First-principles data

crystal, symmetry, case, functional, remark, result
InSbS3, P3m1, -, N12-SX, -, theoretical band gap 1.41 eV
C7H5NS5, "P-1, No. 2", -1% axial strain in the [100] direction, r2SCAN+D3(BJ), doubtful, hole mass (harmonic mean over directions) 1.707 m_e
Cd3Be2Se4Te, R3m, -, DFT (r2SCAN), -, bulk modulus 53 GPa
ZrRuFeSi, F-43m, -, DFT (PBEsol), without LO-TO splitting, top optical phonon 278 cm⁻¹
intermetallic LiScInAl, "Pmmm, No. 47", -, vdW-DF, -, density of states within about 0.2 eV of the Fermi level 0.394 states/eV per atom; mean Fermi velocity 6.115 10⁵ m/s
Ga7P6Sb, "R3m, No. 160", -, DFT (r2SCAN), -, energy of formation -0.43 eV per atom
A7 phosphorus, -, -1% axial strain in the [1-100] direction, DFT (LDA), -, density of states within about 0.2 eV of the Fermi level 0.191 states/eV per atom; mean Fermi velocity 6.307 10⁵ m/s
Ge7Si4Sn3, "R3m, No. 160", ordered R3m structure with 29% unlike-atom pairs, AM05, -, volume 24.8 Å³ per atom
SrCa3Ag4, P3m1, -, DFT (r2SCAN), -, energy of formation -0.17 eV per atom
As4GeHg2Si, "Fmm2, No. 42", -, DFT (r2SCAN), -, energy of formation 0.05 eV per atom
Zr3Pt2Si4 (zirconium platinum silicide), "C2/m, No. 12", -, DFT (PBEsol), -, density of states within about 0.2 eV of the Fermi level 0.293 states/eV per atom
Zr3TaAl2C2 (zirconium tantalum aluminum carbide), "P-3m1, No. 164", -, DFT (r2SCAN), -, density of states within about 0.4 eV of the Fermi level 0.354 states/eV per atom